Relaxed structures from a DFT study of an adatom of K on free-standing monolayer 1T-HfSe2

They can include metastable forms and reference structures, such as a clean host or a free molecule. Learned potentials proposed many of the starting structures, and made any amorphous part.

A slab (Hf36KSe72, charge +1), relaxed in r2SCAN+rVV10:
109
Lattice="22.5286 0 0 -11.2643 19.5103 0 0 0 19" pbc="T T F"
Se 1.889 1.096 6.731
Se 5.639 1.092 6.746
Se 9.388 1.091 6.749
Se 13.137 1.092 6.745
Se 16.887 1.095 6.728
Se 20.653 1.084 6.718
Se 0.017 4.34 6.731
Se 3.774 4.347 6.747
Se 15.001 4.347 6.743
Se 18.761 4.34 6.728
Se -1.875 7.586 6.738
Se 1.888 7.589 6.747
Se 16.889 7.589 6.745
Se -3.755 10.838 6.739
Se 0.004 10.838 6.74
Se 3.762 10.836 6.75
Se 15.015 10.836 6.748
Se -5.633 14.09 6.739
Se -1.876 14.091 6.737
Se 1.881 14.09 6.74
Se 5.637 14.082 6.746
Se 9.388 14.07 6.744
Se 13.139 14.083 6.745
Se -7.509 17.344 6.738
Se -3.753 17.346 6.739
Se 0.001 17.346 6.739
Se 3.756 17.343 6.738
Se 7.514 17.328 6.729
Se 11.261 17.329 6.73
Se 7.514 4.341 6.759
Se 11.261 4.341 6.758
Se 5.64 7.589 6.759
Se 9.388 7.588 6.764
Se 13.136 7.589 6.758
Se 7.513 10.833 6.758
Se 11.263 10.833 6.758
Hf -1.875 3.277 8.235
Hf -11.243 19.497 8.236
Hf 7.488 19.497 8.234
Hf 3.773 -0.001 8.292
Hf 1.917 3.275 8.279
Hf 5.652 3.255 8.315
Hf 9.389 3.254 8.315
Hf 13.126 3.255 8.313
Hf 16.86 3.273 8.274
Hf -3.759 6.52 8.29
Hf 0.009 6.521 8.293
Hf 3.768 6.518 8.315
Hf 7.516 6.506 8.323
Hf 11.263 6.506 8.323
Hf 15.011 6.517 8.313
Hf -5.631 9.762 8.299
Hf -1.876 9.763 8.292
Hf 1.88 9.763 8.3
Hf 5.635 9.755 8.316
Hf 9.389 9.751 8.323
Hf 13.142 9.754 8.315
Hf -7.502 13.003 8.298
Hf -3.752 13.008 8.293
Hf -0.001 13.008 8.294
Hf 3.75 13.004 8.3
Hf 7.503 12.991 8.314
Hf 11.273 12.99 8.313
Hf -9.374 16.245 8.29
Hf 5.621 16.245 8.291
Hf 9.388 16.213 8.276
Hf -5.625 16.256 8.291
Hf -1.877 16.257 8.293
Hf 1.871 16.255 8.292
Hf -3.749 19.508 8.299
Hf -0.006 19.508 8.299
Hf 3.736 19.508 8.29
Se 0.002 2.169 9.827
Se 18.771 2.17 9.825
Se -1.877 5.406 9.838
Se -9.397 18.433 9.837
Se 5.646 18.434 9.837
Se 9.388 18.425 9.826
Se 3.751 2.167 9.855
Se 7.511 2.162 9.869
Se 11.266 2.162 9.869
Se 15.026 2.167 9.852
Se 1.875 5.416 9.855
Se 5.632 5.419 9.873
Se 9.389 5.417 9.878
Se 13.146 5.419 9.872
Se 16.901 5.415 9.852
Se -3.751 8.67 9.854
Se -0.002 8.67 9.855
Se 3.751 8.676 9.87
Se 7.509 8.673 9.878
Se 11.269 8.673 9.878
Se 15.026 8.675 9.868
Se -5.628 11.925 9.856
Se -1.877 11.923 9.852
Se 1.875 11.926 9.858
Se 5.628 11.927 9.869
Se 9.389 11.926 9.872
Se 13.149 11.927 9.868
Se -7.508 15.178 9.853
Se -3.754 15.175 9.851
Se 0.001 15.176 9.853
Se 3.756 15.179 9.855
Se 7.512 15.18 9.853
Se 11.264 15.181 9.853
Se -5.633 18.425 9.854
Se -1.876 18.423 9.857
Se 1.882 18.426 9.854
K 20.64 1.087 12.282

A slab (Hf36KSe72, charge +1), relaxed in r2SCAN+rVV10:
109
Lattice="22.5286 0 0 -11.2643 19.5103 0 0 0 19" pbc="T T F"
Se 1.896 1.096 6.693
Se 5.652 1.101 6.729
Se 9.393 1.095 6.75
Se 16.877 1.1 6.732
Se 20.633 1.095 6.693
Se 0 4.335 6.721
Se 3.778 4.347 6.732
Se 18.751 4.345 6.731
Se -1.883 7.587 6.734
Se 1.885 7.588 6.736
Se -3.759 10.835 6.738
Se 0.001 10.838 6.734
Se 3.761 10.836 6.744
Se 15.014 10.83 6.749
Se -5.635 14.085 6.729
Se -1.876 14.091 6.73
Se 1.879 14.091 6.734
Se 5.635 14.084 6.736
Se 9.389 14.066 6.731
Se 13.138 14.066 6.728
Se -7.511 17.344 6.718
Se -3.751 17.349 6.729
Se 0.001 17.35 6.738
Se 3.752 17.349 6.734
Se 7.51 17.343 6.721
Se 11.263 17.321 6.693
Se 13.138 1.095 6.752
Se 7.521 4.343 6.759
Se 11.265 4.341 6.768
Se 15.008 4.342 6.76
Se 5.643 7.588 6.755
Se 9.392 7.585 6.769
Se 13.138 7.584 6.768
Se 16.886 7.586 6.752
Se 7.515 10.83 6.754
Se 11.264 10.826 6.758
Hf -0.001 -0.001 8.165
Hf 3.787 0.011 8.248
Hf 1.903 3.277 8.25
Hf 20.627 3.276 8.25
Hf 9.378 16.223 8.25
Hf 13.151 16.224 8.247
Hf 7.525 0 8.294
Hf 11.264 0 8.304
Hf 15.003 -0.001 8.299
Hf 18.74 0.009 8.25
Hf 5.653 3.263 8.306
Hf 9.395 3.255 8.322
Hf 13.136 3.255 8.324
Hf 16.877 3.263 8.308
Hf -3.761 6.517 8.299
Hf 0.001 6.516 8.28
Hf 3.763 6.518 8.301
Hf 7.517 6.508 8.324
Hf 11.266 6.504 8.333
Hf 15.014 6.508 8.323
Hf 9.387 9.748 8.324
Hf 13.144 9.749 8.321
Hf -5.631 9.755 8.304
Hf -1.877 9.76 8.289
Hf 1.877 9.76 8.293
Hf 5.632 9.755 8.31
Hf -7.499 12.995 8.294
Hf -3.75 13.006 8.285
Hf -0.001 13.007 8.288
Hf 3.749 13.006 8.293
Hf 7.5 12.994 8.3
Hf 11.264 12.983 8.305
Hf -5.622 16.254 8.274
Hf -1.874 16.256 8.285
Hf 1.873 16.256 8.289
Hf 5.622 16.253 8.28
Se 0 2.155 9.799
Se 3.743 2.16 9.831
Se 18.787 2.16 9.832
Se -1.873 5.408 9.837
Se 1.873 5.408 9.838
Se -0.001 8.666 9.847
Se -1.877 11.924 9.847
Se -7.516 15.185 9.832
Se -3.759 15.178 9.841
Se -0.001 15.175 9.847
Se 3.758 15.179 9.847
Se 7.517 15.185 9.838
Se 11.266 15.19 9.831
Se -9.398 18.433 9.797
Se -5.644 18.427 9.832
Se 5.645 18.428 9.837
Se 9.399 18.433 9.799
Se 7.505 2.16 9.865
Se 11.264 2.16 9.876
Se 15.024 2.162 9.868
Se 5.625 5.418 9.868
Se 9.385 5.417 9.885
Se 13.145 5.418 9.885
Se 16.905 5.419 9.867
Se -3.749 8.673 9.857
Se 3.749 8.672 9.862
Se 7.505 8.675 9.878
Se 11.266 8.675 9.884
Se 15.026 8.677 9.875
Se -5.628 11.93 9.854
Se 1.875 11.924 9.851
Se 5.629 11.929 9.861
Se 9.386 11.931 9.867
Se 13.146 11.931 9.864
Se -1.881 18.42 9.854
Se 1.879 18.421 9.857
K 0.003 -0.001 12.307

A slab (Hf36KSe72, net moment 1 μB), relaxed in r2SCAN+rVV10:
109
Lattice="22.5286 0 0 -11.2643 19.5103 0 0 0 19" pbc="T T F"
Se 1.895 1.093 6.778
Se 5.644 1.091 6.807
Se 9.391 1.09 6.816
Se 13.137 1.091 6.812
Se 16.884 1.094 6.784
Se 20.654 1.084 6.771
Se 0.017 4.343 6.777
Se 3.781 4.35 6.797
Se 7.519 4.342 6.819
Se 11.263 4.342 6.825
Se 14.999 4.349 6.803
Se 18.761 4.344 6.784
Se -1.875 7.59 6.801
Se 1.89 7.591 6.807
Se 5.643 7.589 6.819
Se 9.392 7.587 6.831
Se 13.137 7.588 6.825
Se 16.89 7.591 6.813
Se -3.754 10.839 6.808
Se 0.006 10.84 6.808
Se 3.763 10.836 6.811
Se 7.516 10.832 6.82
Se 11.265 10.831 6.82
Se 15.017 10.835 6.817
Se -5.63 14.088 6.808
Se -1.874 14.091 6.811
Se 1.881 14.088 6.808
Se 5.637 14.08 6.807
Se 9.39 14.064 6.797
Se 13.143 14.08 6.808
Se -7.504 17.341 6.796
Se -3.749 17.344 6.808
Se 0.002 17.345 6.808
Se 3.755 17.342 6.802
Se 7.513 17.326 6.777
Se 11.266 17.325 6.779
Hf 3.769 0 8.348
Hf -1.873 3.281 8.288
Hf 1.918 3.278 8.325
Hf 16.86 3.277 8.331
Hf -9.378 16.247 8.349
Hf 9.385 16.212 8.325
Hf -11.243 19.498 8.284
Hf 7.489 19.497 8.286
Hf 7.514 -0.001 8.365
Hf 15.005 -0.001 8.355
Hf 5.649 3.256 8.373
Hf 9.387 3.255 8.381
Hf 13.126 3.254 8.38
Hf -3.758 6.521 8.354
Hf 0.011 6.523 8.351
Hf 3.766 6.519 8.374
Hf 7.513 6.508 8.387
Hf 11.261 6.507 8.391
Hf 15.011 6.517 8.38
Hf -5.631 9.762 8.37
Hf -1.874 9.763 8.363
Hf 1.881 9.763 8.367
Hf 5.634 9.755 8.38
Hf 9.386 9.753 8.388
Hf 13.141 9.756 8.383
Hf -7.504 13.005 8.367
Hf -3.751 13.009 8.366
Hf 0.002 13.008 8.366
Hf 3.753 13.004 8.367
Hf 7.502 12.992 8.374
Hf 11.27 12.993 8.375
Hf 5.622 16.245 8.35
Hf -5.627 16.258 8.36
Hf -1.876 16.257 8.367
Hf 1.874 16.255 8.363
Hf -0.004 19.508 8.37
Se 0.008 2.173 9.874
Se 3.746 2.17 9.912
Se 7.506 2.165 9.934
Se 11.264 2.165 9.939
Se 15.028 2.169 9.916
Se 18.769 2.172 9.879
Se -1.877 5.405 9.897
Se 1.874 5.415 9.913
Se 5.628 5.419 9.934
Se 9.385 5.419 9.946
Se 13.145 5.42 9.939
Se 16.901 5.414 9.917
Se -3.752 8.668 9.924
Se -0.002 8.667 9.925
Se 3.749 8.674 9.935
Se 7.506 8.675 9.947
Se 11.266 8.675 9.947
Se 15.024 8.675 9.94
Se -5.631 11.927 9.927
Se -1.877 11.923 9.926
Se 1.875 11.926 9.927
Se 5.629 11.929 9.936
Se 9.386 11.929 9.935
Se 13.144 11.93 9.935
Se -7.514 15.182 9.92
Se -3.757 15.178 9.926
Se 0.001 15.177 9.926
Se 3.759 15.181 9.924
Se 7.514 15.183 9.912
Se 11.259 15.185 9.913
Se -9.402 18.437 9.894
Se -5.639 18.43 9.919
Se -1.879 18.427 9.927
Se 1.883 18.428 9.924
Se 5.647 18.436 9.897
Se 9.387 18.42 9.874
K 20.65 1.086 12.229

A slab (Hf36KSe72, net moment 1 μB), relaxed in r2SCAN+rVV10:
109
Lattice="22.5286 0 0 -11.2643 19.5103 0 0 0 19" pbc="T T F"
Se 1.898 1.096 6.731
Se 11.266 17.32 6.744
Se 5.654 1.095 6.759
Se 9.397 1.087 6.79
Se 13.145 1.091 6.812
Se 16.88 1.103 6.8
Se 20.63 1.1 6.751
Se -0.006 4.341 6.774
Se 3.775 4.347 6.759
Se 7.524 4.341 6.782
Se 11.274 4.339 6.809
Se 15.016 4.341 6.826
Se 18.75 4.348 6.802
Se -1.887 7.589 6.804
Se 1.877 7.592 6.787
Se 5.64 7.592 6.786
Se 9.399 7.59 6.801
Se 13.147 7.584 6.817
Se 16.89 7.584 6.82
Se -3.755 10.833 6.805
Se 0 10.837 6.801
Se 3.758 10.838 6.8
Se 7.516 10.835 6.8
Se 11.269 10.832 6.805
Se 15.02 10.831 6.807
Se -5.631 14.079 6.788
Se -1.872 14.088 6.794
Se 1.884 14.093 6.799
Se 5.636 14.088 6.796
Se 9.392 14.066 6.782
Se 13.142 14.062 6.78
Se -7.506 17.335 6.764
Se -3.746 17.339 6.781
Se 0.008 17.345 6.799
Se 7.511 17.348 6.783
Se 3.757 17.352 6.801
Hf 0.006 0.007 8.211
Hf 3.787 0.009 8.285
Hf 7.521 -0.001 8.333
Hf 18.748 0.018 8.32
Hf 1.907 3.286 8.291
Hf 5.65 3.263 8.332
Hf 20.63 3.283 8.314
Hf 0 6.519 8.339
Hf 3.762 6.518 8.337
Hf 7.515 6.508 8.346
Hf 9.377 16.224 8.306
Hf 13.144 16.22 8.297
Hf -5.625 16.253 8.326
Hf -1.872 16.256 8.348
Hf 5.629 16.258 8.345
Hf 11.263 0 8.358
Hf 15.007 -0.001 8.371
Hf 9.391 3.257 8.352
Hf 13.134 3.255 8.379
Hf 16.877 3.26 8.382
Hf -3.762 6.516 8.376
Hf 11.264 6.507 8.372
Hf 15.014 6.508 8.389
Hf 9.384 9.75 8.365
Hf -5.631 9.757 8.369
Hf -1.876 9.761 8.364
Hf 1.879 9.761 8.356
Hf 5.631 9.756 8.355
Hf 13.142 9.751 8.37
Hf -7.502 12.997 8.356
Hf -3.748 13.007 8.351
Hf 0.005 13.007 8.354
Hf 3.754 13.006 8.359
Hf 7.499 12.996 8.355
Hf 11.259 12.984 8.363
Hf 1.879 16.256 8.358
Se 0.01 2.163 9.848
Se -9.393 18.435 9.841
Se 3.746 2.166 9.867
Se 7.499 2.165 9.897
Se 11.253 2.165 9.923
Se 15.017 2.167 9.938
Se 18.791 2.165 9.906
Se -1.871 5.408 9.909
Se 1.877 5.409 9.888
Se 5.626 5.418 9.897
Se 9.377 5.418 9.916
Se 13.134 5.421 9.94
Se 16.899 5.421 9.942
Se -3.752 8.677 9.93
Se 0 8.664 9.915
Se 3.751 8.665 9.912
Se 7.504 8.67 9.916
Se 11.261 8.675 9.928
Se 15.019 8.681 9.935
Se -5.631 11.933 9.919
Se -1.877 11.929 9.917
Se 1.876 11.924 9.918
Se 5.632 11.925 9.92
Se 9.384 11.928 9.922
Se 13.141 11.931 9.921
Se -7.519 15.188 9.89
Se -3.762 15.182 9.902
Se -0.001 15.179 9.913
Se 3.762 15.181 9.914
Se 7.521 15.185 9.9
Se 11.266 15.191 9.889
Se -5.647 18.432 9.878
Se -1.888 18.427 9.907
Se 1.874 18.427 9.923
Se 5.646 18.433 9.907
Se 9.402 18.434 9.854
K 0.002 0.007 12.269

A slab (Hf36KSe72, net moment 1 μB), relaxed in r2SCAN+rVV10:
109
Lattice="22.5286 0 0 -11.2643 19.5103 0 0 0 19" pbc="T T F"
Se 1.901 1.093 6.739
Se 20.632 1.095 6.746
Se 11.266 17.324 6.735
Se 5.655 1.097 6.766
Se 9.397 1.093 6.795
Se 13.142 1.093 6.804
Se 16.879 1.1 6.791
Se 0 4.338 6.774
Se 3.777 4.345 6.768
Se 7.523 4.341 6.797
Se 11.27 4.341 6.811
Se 15.014 4.342 6.815
Se 18.752 4.345 6.787
Se -1.883 7.587 6.792
Se 1.882 7.588 6.783
Se 5.641 7.587 6.794
Se 9.394 7.585 6.807
Se 13.142 7.585 6.816
Se 16.891 7.586 6.806
Se -3.757 10.834 6.792
Se 0.002 10.838 6.783
Se 3.762 10.839 6.788
Se 7.516 10.832 6.793
Se 11.268 10.827 6.802
Se 15.017 10.828 6.797
Se -5.63 14.083 6.778
Se -1.874 14.089 6.782
Se 1.883 14.093 6.788
Se 5.638 14.089 6.783
Se 9.393 14.07 6.777
Se 13.142 14.066 6.77
Se -7.504 17.344 6.761
Se -3.745 17.347 6.775
Se 0.006 17.348 6.792
Se 3.755 17.348 6.789
Se 7.512 17.347 6.776
Hf 0.004 0.006 8.213
Hf 3.795 0.017 8.297
Hf 7.526 0 8.339
Hf 18.738 0.007 8.31
Hf 1.901 3.278 8.293
Hf 5.65 3.266 8.343
Hf 20.623 3.272 8.306
Hf 0.002 6.515 8.338
Hf 3.76 6.517 8.345
Hf -1.873 9.761 8.344
Hf 1.88 9.759 8.341
Hf -7.504 12.995 8.34
Hf -3.749 13.005 8.339
Hf 0.004 13.006 8.341
Hf 3.755 13.005 8.343
Hf 7.503 12.999 8.346
Hf 11.262 12.988 8.349
Hf 9.386 16.23 8.302
Hf 13.154 16.229 8.288
Hf -5.624 16.253 8.317
Hf -1.873 16.255 8.337
Hf 1.877 16.255 8.347
Hf 5.627 16.252 8.338
Hf 11.265 0 8.355
Hf 9.391 3.256 8.362
Hf 13.136 3.257 8.375
Hf 16.878 3.263 8.37
Hf -3.756 6.517 8.361
Hf 7.512 6.51 8.36
Hf 11.262 6.506 8.376
Hf 15.015 6.51 8.375
Hf -5.63 9.756 8.358
Hf 5.632 9.757 8.35
Hf 9.383 9.752 8.364
Hf 13.14 9.751 8.369
Hf 3.739 19.508 8.356
Se -9.393 18.433 9.842
Se 9.398 18.434 9.849
Se 0.004 2.158 9.852
Se 3.743 2.163 9.877
Se 7.503 2.164 9.909
Se 11.26 2.163 9.922
Se 15.021 2.163 9.927
Se 18.787 2.162 9.894
Se -1.872 5.408 9.898
Se 1.872 5.406 9.887
Se 5.623 5.417 9.911
Se 9.38 5.42 9.924
Se 13.141 5.422 9.935
Se 16.902 5.421 9.925
Se -3.749 8.677 9.916
Se 0.001 8.671 9.901
Se 3.749 8.673 9.909
Se 7.502 8.675 9.919
Se 11.261 8.677 9.931
Se 15.023 8.679 9.926
Se -5.631 11.932 9.907
Se -1.877 11.927 9.9
Se 1.878 11.926 9.903
Se 5.63 11.929 9.907
Se 9.386 11.932 9.914
Se 13.144 11.934 9.911
Se -7.517 15.187 9.881
Se -3.762 15.179 9.891
Se -0.002 15.175 9.903
Se 3.76 15.179 9.902
Se 7.52 15.186 9.892
Se 11.268 15.192 9.878
Se -5.642 18.429 9.878
Se -1.882 18.423 9.906
Se 1.877 18.423 9.913
Se 5.644 18.431 9.899
K -11.262 19.507 12.265

A slab (Hf36KSe72, net moment 1 μB), relaxed in r2SCAN+rVV10:
109
Lattice="22.5286 0 0 -11.2643 19.5103 0 0 0 19" pbc="T T F"
Se 1.893 1.093 6.785
Se 5.64 1.09 6.808
Se 9.389 1.089 6.813
Se 13.134 1.09 6.809
Se 16.885 1.092 6.784
Se 20.649 1.083 6.776
Se 0.015 4.345 6.786
Se 3.777 4.348 6.793
Se 7.516 4.342 6.819
Se 11.26 4.341 6.812
Se 14.997 4.35 6.8
Se 18.761 4.343 6.776
Se -1.876 7.59 6.802
Se 1.887 7.591 6.808
Se 5.641 7.589 6.818
Se 9.387 7.587 6.824
Se 13.136 7.589 6.817
Se 16.888 7.591 6.809
Se -3.755 10.841 6.808
Se 0.002 10.84 6.803
Se 3.76 10.838 6.813
Se 7.512 10.832 6.811
Se 11.263 10.833 6.817
Se 15.016 10.837 6.807
Se -5.631 14.089 6.808
Se -1.877 14.091 6.81
Se 1.879 14.089 6.809
Se 5.633 14.081 6.808
Se 9.388 14.065 6.799
Se 13.141 14.081 6.807
Se -7.507 17.342 6.801
Se -3.752 17.344 6.803
Se -0.001 17.345 6.809
Se 3.754 17.342 6.795
Se 7.51 17.328 6.785
Se 11.264 17.327 6.775
Hf -1.877 3.278 8.29
Hf 1.92 3.277 8.328
Hf 16.857 3.276 8.327
Hf 9.389 16.211 8.326
Hf -11.242 19.497 8.289
Hf 7.487 19.498 8.294
Hf 3.772 -0.001 8.352
Hf 7.515 -0.002 8.366
Hf 11.259 -0.002 8.366
Hf 15.003 -0.001 8.353
Hf 5.651 3.255 8.373
Hf 9.389 3.254 8.377
Hf 13.126 3.254 8.373
Hf -3.76 6.519 8.353
Hf 0.008 6.52 8.353
Hf 3.767 6.518 8.373
Hf 7.516 6.506 8.382
Hf 11.262 6.507 8.382
Hf 15.01 6.518 8.373
Hf -5.632 9.761 8.365
Hf -1.877 9.761 8.361
Hf 1.879 9.761 8.366
Hf 5.635 9.755 8.376
Hf 9.389 9.751 8.382
Hf 13.142 9.754 8.376
Hf -7.503 13.004 8.365
Hf -3.753 13.008 8.366
Hf -0.001 13.008 8.366
Hf 3.751 13.004 8.365
Hf 7.504 12.991 8.372
Hf 11.273 12.99 8.372
Hf -9.376 16.245 8.352
Hf 5.624 16.245 8.352
Hf -5.626 16.256 8.36
Hf -1.877 16.257 8.366
Hf 1.874 16.257 8.361
Se 0.009 2.173 9.882
Se 3.75 2.168 9.911
Se 7.51 2.164 9.938
Se 11.266 2.164 9.931
Se 15.028 2.17 9.918
Se 18.767 2.174 9.876
Se -1.875 5.405 9.897
Se 1.876 5.414 9.911
Se 5.633 5.419 9.932
Se 9.388 5.418 9.939
Se 13.146 5.419 9.932
Se 16.9 5.414 9.912
Se -3.751 8.667 9.926
Se 0 8.667 9.921
Se 3.753 8.673 9.937
Se 7.509 8.673 9.938
Se 11.268 8.673 9.945
Se 15.025 8.673 9.932
Se -5.629 11.925 9.925
Se -1.876 11.922 9.924
Se 1.878 11.925 9.925
Se 5.63 11.926 9.93
Se 9.389 11.926 9.93
Se 13.146 11.927 9.931
Se -7.512 15.18 9.925
Se -3.755 15.176 9.923
Se 0.003 15.176 9.929
Se 3.759 15.178 9.92
Se 7.516 15.181 9.917
Se 11.262 15.18 9.91
Se -9.398 18.435 9.896
Se -5.636 18.427 9.92
Se -1.875 18.426 9.925
Se 1.883 18.428 9.921
Se 5.647 18.434 9.897
Se 9.39 18.417 9.876
K 20.65 1.082 12.225

A slab (Hf36KSe72, charge +1), relaxed in HSE06:
109
Lattice="22.623 0 0 -11.3115 19.5921 0 0 0 19" pbc="T T F"
Se 1.893 1.099 6.712
Se 5.663 1.099 6.731
Se 9.431 1.1 6.748
Se 16.954 1.1 6.735
Se 20.733 1.085 6.708
Se 0.013 4.356 6.712
Se 3.79 4.366 6.734
Se 18.831 4.355 6.722
Se -1.888 7.616 6.719
Se 1.898 7.62 6.731
Se 16.951 7.617 6.74
Se -3.777 10.881 6.721
Se 0.005 10.883 6.721
Se 3.782 10.883 6.747
Se 15.07 10.877 6.745
Se -5.663 14.146 6.721
Se 13.186 14.137 6.741
Se -1.884 14.151 6.717
Se 1.893 14.15 6.733
Se -7.546 17.414 6.719
Se -3.77 17.42 6.721
Se 0.004 17.422 6.733
Se 3.775 17.418 6.744
Se 7.544 17.398 6.735
Se 11.301 17.396 6.724
Se 13.194 1.099 6.754
Se 7.549 4.363 6.761
Se 11.309 4.361 6.771
Se 15.06 4.364 6.754
Se 5.667 7.622 6.761
Se 9.428 7.62 6.778
Se 13.187 7.619 6.769
Se 7.546 10.879 6.771
Se 11.306 10.877 6.77
Se 5.663 14.142 6.755
Se 9.424 14.127 6.755
Hf -1.885 3.291 8.219
Hf -11.291 19.578 8.221
Hf 7.518 19.579 8.234
Hf 1.923 3.287 8.26
Hf 5.673 3.267 8.305
Hf 9.426 3.267 8.322
Hf 13.179 3.268 8.327
Hf 16.928 3.287 8.282
Hf -3.778 6.548 8.278
Hf 0.006 6.548 8.271
Hf 3.781 6.545 8.306
Hf 7.545 6.533 8.333
Hf 11.307 6.533 8.339
Hf 15.071 6.544 8.321
Hf -5.657 9.802 8.289
Hf -1.886 9.803 8.27
Hf 1.885 9.802 8.286
Hf 5.657 9.795 8.322
Hf 9.426 9.791 8.339
Hf 13.196 9.795 8.324
Hf 7.533 13.044 8.328
Hf 11.318 13.044 8.322
Hf -7.536 13.057 8.289
Hf -3.769 13.062 8.271
Hf -0.003 13.062 8.275
Hf 3.764 13.058 8.301
Hf -9.415 16.311 8.279
Hf -5.651 16.323 8.269
Hf -1.886 16.324 8.275
Hf 1.878 16.323 8.289
Hf 5.644 16.313 8.301
Hf 9.426 16.28 8.284
Hf -7.525 19.589 8.27
Hf -3.766 19.589 8.286
Hf -0.007 19.589 8.301
Hf 3.751 19.59 8.3
Se 0 2.178 9.81
Se 3.762 2.173 9.837
Se 18.856 2.18 9.821
Se -1.884 5.43 9.82
Se 1.877 5.437 9.838
Se -3.765 8.707 9.839
Se -0.006 8.705 9.835
Se -5.649 11.977 9.843
Se -1.887 11.972 9.831
Se 1.875 11.973 9.847
Se -7.538 15.244 9.839
Se -3.773 15.237 9.831
Se -0.005 15.235 9.839
Se -9.436 18.511 9.82
Se -5.661 18.5 9.835
Se -1.89 18.495 9.847
Se 5.67 18.512 9.843
Se 9.43 18.506 9.823
Se 7.536 2.166 9.864
Se 11.309 2.167 9.877
Se 15.09 2.176 9.863
Se 5.647 5.438 9.87
Se 9.424 5.437 9.889
Se 13.201 5.441 9.885
Se 16.977 5.441 9.853
Se 3.758 8.709 9.864
Se 7.535 8.708 9.889
Se 11.316 8.71 9.892
Se 15.093 8.714 9.871
Se 5.645 11.976 9.877
Se 9.428 11.977 9.886
Se 13.208 11.979 9.871
Se 3.766 15.241 9.857
Se 7.543 15.246 9.864
Se 11.315 15.247 9.855
Se 1.886 18.499 9.857
K 20.734 1.095 12.292

A slab (Hf36KSe72, charge +1), relaxed in HSE06:
109
Lattice="22.623 0 0 -11.3115 19.5921 0 0 0 19" pbc="T T F"
Se 1.903 1.098 6.684
Se 5.671 1.1 6.711
Se 9.429 1.095 6.72
Se 13.194 1.096 6.719
Se 16.953 1.101 6.708
Se 20.721 1.098 6.682
Se 0 4.348 6.704
Se 3.79 4.36 6.708
Se 7.549 4.357 6.725
Se 11.312 4.357 6.729
Se 15.075 4.358 6.724
Se 18.834 4.36 6.707
Se -1.89 7.617 6.704
Se 1.891 7.617 6.704
Se 5.664 7.618 6.717
Se 9.43 7.617 6.728
Se 13.194 7.618 6.728
Se 16.959 7.618 6.717
Se -3.775 10.882 6.706
Se 0 10.884 6.699
Se 3.776 10.882 6.705
Se 7.547 10.879 6.717
Se 11.312 10.877 6.725
Se 15.077 10.879 6.718
Se -5.66 14.147 6.707
Se 5.66 14.147 6.705
Se 9.431 14.131 6.709
Se 13.194 14.131 6.71
Se -1.886 14.151 6.701
Se 1.887 14.151 6.7
Se -7.545 17.418 6.708
Se -3.77 17.421 6.708
Se 0 17.421 6.708
Se 3.77 17.421 6.706
Se 7.545 17.417 6.705
Se 11.312 17.395 6.685
Hf -0.001 0 8.157
Hf 3.805 0.01 8.241
Hf 18.817 0.01 8.237
Hf 1.912 3.291 8.238
Hf 20.712 3.291 8.237
Hf 9.417 16.291 8.239
Hf 13.206 16.291 8.241
Hf 7.558 -0.002 8.273
Hf 11.312 -0.001 8.273
Hf 15.066 -0.002 8.271
Hf 5.678 3.277 8.282
Hf 9.434 3.268 8.288
Hf 13.191 3.268 8.287
Hf 16.947 3.277 8.28
Hf -3.777 6.545 8.269
Hf 0 6.543 8.254
Hf 3.778 6.546 8.269
Hf 7.547 6.535 8.286
Hf 11.312 6.531 8.292
Hf 15.077 6.535 8.286
Hf -5.655 9.796 8.271
Hf -1.884 9.801 8.256
Hf 1.885 9.801 8.256
Hf 5.656 9.796 8.27
Hf 9.426 9.789 8.286
Hf 13.198 9.789 8.287
Hf -7.531 13.048 8.272
Hf 7.532 13.048 8.27
Hf 11.312 13.036 8.282
Hf -3.765 13.06 8.258
Hf 0 13.061 8.256
Hf 3.766 13.06 8.257
Hf -5.645 16.321 8.258
Hf -1.881 16.323 8.26
Hf 1.882 16.323 8.259
Hf 5.645 16.32 8.256
Se -0.001 2.166 9.789
Se 3.763 2.174 9.818
Se 7.541 2.173 9.839
Se 11.312 2.171 9.842
Se 15.083 2.172 9.838
Se 18.86 2.173 9.815
Se -1.882 5.437 9.815
Se 1.883 5.438 9.816
Se 5.652 5.445 9.837
Se 9.425 5.442 9.847
Se 13.199 5.442 9.847
Se 16.972 5.444 9.836
Se -3.765 8.71 9.826
Se 0 8.706 9.816
Se 3.766 8.711 9.826
Se 7.536 8.711 9.84
Se 11.312 8.709 9.847
Se 15.088 8.711 9.841
Se -5.65 11.975 9.828
Se -1.883 11.973 9.817
Se 1.884 11.973 9.817
Se 5.651 11.976 9.827
Se 9.422 11.975 9.837
Se 13.201 11.975 9.839
Se -7.544 15.243 9.819
Se -3.771 15.238 9.82
Se 0.001 15.236 9.819
Se 3.772 15.238 9.818
Se 7.544 15.243 9.817
Se 11.311 15.246 9.818
Se -9.437 18.51 9.791
Se -5.662 18.504 9.819
Se -1.884 18.497 9.83
Se 1.886 18.497 9.829
Se 5.663 18.504 9.817
Se 9.436 18.51 9.79
K 0.002 0.002 12.318
